First-principles data

* Rh(111) surface carrying 24.1 adsorbed fluorine atoms per nm², with no termination before adsorption, surface unit cell of 0.75 nm²: r2SCAN+rVV10 (remark: a rebuilt layer, which a real surface needn't reach; from a provisional projection; r2SCAN+rVV10's magnetism here may be an artefact) mean ICOHP of the intact back bonds to Rh before the modification (lifted surface Rh bonded to 6 F of the added atoms) -1.31 eV, mean ICOHP of the intact back bonds to Rh after the modification (lifted surface Rh bonded to 6 F of the added atoms) -0.04 eV